Simulation summary

Compound, Symmetry, System, Functional, Result
Sn2Cd4Se3S5, Pm, -, r²SCAN, electron effective mass m* 0.22 m₀
SnCd2S2Se (11-20), P3m1, slab thickness = 7.9 Å, HISS, calculated electronic band gap 1.5 eV